Simulation summary

Silicon atoms randomly occupying yttrium lattice sites in YSi in #63 (6.2 defects per 100 lattice sites, i.e. 12% of the Y sublattice) was studied in GGA-PBEsol (remark: many defects may have changed form on relaxing), where its typical nearest-neighbour Y–Y separation equals 3.50 angstrom, its typical nearest-neighbor distance from Y to Si equals 2.89 angstrom and its typical nearest-neighbour Si–Si separation equals 2.44 angstrom.